Within DFT-PBE, a freestanding sheet of gallium(II) sulfide is found to have a calculated band gap of 2.41 eV.
Within revTPSS, B₂C₂CdMg [Pmm2, orthorhombic] is found to have a calculated band gap of 0.00 eV.
titanium orthosilicate [P2, monoclinic] was studied in DFT-HSE06, where its calculated band gap equals 5.78 eV.
Within DFT-HSE06, AgAlCd₂Te₄ [Amm2, orthorhombic] is found to have a calculated band gap of 1.05 eV.
Within DFT-r2SCAN, aluminum nitride [P6₃/mmc, hexagonal] (at 2 GPa) is found to have a calculated band gap of 2.33 eV. In experiments on AlN (P63mc) at ambient pressure, the band gap is 6.02 eV (298 K, direct).
Within DFT-PBEsol, Na6MnTe4 [P63mc] (no spin) is found to have a calculated band gap of 0.00 eV.
Within DFT (LDA), BePbSSe [Pmm2, orthorhombic] is found to have a calculated band gap of 0.00 eV.
Within DFT-PBE, Cd₂MgMn₃Te₆ [P4/mmm, tetragonal] (at 3 GPa) is found to have a calculated band gap of 0.00 eV.
Within DFT-PBE, AuSe₂ [Pnnm, orthorhombic] (on the lattice of CuSe2) is found to have a calculated band gap of 0.00 eV.
Bi₂GeSb₂Se₇ [P3m1, trigonal] (+3% shear strain between [1-100] and [0001]) was studied in rev-vdW-DF2 (remark: doubtful: the gap is so narrow that the bands may be crossed or inverted), where its calculated band gap equals 0.07 eV.
Within revPBE+D3(BJ), CdMgO₃Zn [P3m1, trigonal] (-0.5% biaxial strain in the (0001) plane) is found to have a calculated band gap of 0.15 eV.
Within DFT-PBEsol, AlAsPY [R3m, rhombohedral] is found to have a calculated band gap of 1.34 eV.